r²SCAN gives a (101)-oriented Al₃IrFe₂ surface (space group P4/mmm) (11.0 Å thick film) (remark: doubtful) a density of states within about 0.2 eV of the Fermi energy of 0.486 states/eV per atom, a spin polarization near E_F of -9.25 % and a largest local magnetic moment (spin contribution) of 3.004 μB. rev-vdW-DF2 gives a (110) film of MgY2Ag (about 10 Å thick, with Au for the outermost Ag) a density of states within about 0.2 eV of the Fermi energy of 1.044 states/eV per atom.